Compound, Symmetry, System, Functional, Result
trigonal HfSnS4, "P-3m1, #164", -, HSE06+D3, atomic volume 21.5 Å³/atom
rhombohedral Zn8Al16O31, "R3m, #160", -, r2SCAN, crystal density 4.59 g cm⁻³; E_compound − E_competing phases 46 meV per atom; cohesive energy (E_coh) 5.70 eV/atom
hexagonal PaNi3, "P6_3/mmc, #194", -, r2SCAN, atomic volume 14.2 Å³/atom
hexagonal Pt3TiO8, "P6_3mc, #186", "temperature: 300, grain: 50", "Boltzmann equation in PET-MAD, on a structure that the potential relaxed and DFT didn't", "relative coherence contribution to the lattice thermal conductivity at 300 K (BTE, machine-learned potential) 0.99 %; τ_4ph⁻¹/τ_tot⁻¹ for heat-carrying phonons at T = 300 K (machine-learned potential, Boltzmann equation) 3.0 %; κ-weighted median phonon MFP (MLIP, BTE, 300 K) 186.1 nm; κph(300 K) along a from Boltzmann transport with a machine-learned force field 31.31 W m-1 K-1; MLIP-based phonon thermal conductivity in the b direction at 300 K from Boltzmann transport theory 31.31 W m-1 K-1; c-axis lattice thermal conductivity at 300 K from the Boltzmann transport equation with a machine-learned potential 15.02 W m-1 K-1"